Simulation summary

crystal & case & theory & remark & Fermi-referenced Mo 3d5/2 XPS binding energy calibrated to a single measured peak [eV] & binding energy offset of the molybdenum 3d5/2 photoemission peak from the substrate's own peak [eV] \\
\hline
Mo(110), with half a layer of O in threefold hollows (2×1) & surface Mo atom (bonded to 2 O and 10 Mo, and to N of the adsorbate; 1.0 Å below the adsorbate-free surface's top heavy atom) beside reacted ZrCp(NMe2)3 (split into C9H17N2Zr (on Mo and O) and C2H6N (on Mo)), coverage 0.89 per nm² & PBEsol ΔSCF on r²SCAN+rVV10 geometries & its lab check passed, but had no case like this; other products may be lower & 228.35 & 0.45 \\